Within DFT (LDA), orthorhombic Sb₄Se₅S in Pmn2₁, no. 31 (remark: doubtful: it includes the strain energy of another functional's geometry) is found to have an alloy formation enthalpy from the Pnma parent compounds Sb₂Se₃ and Sb₂S₃ of 4.085 meV per atom.
Within DFT (r2SCAN), Sb8Se3S9 in Pm (remark: doubtful: it includes the strain energy of another functional's geometry) is found to have an alloy formation enthalpy from the Pnma parent compounds Sb₂Se₃ and Sb₂S₃ of 2.145 meV per atom.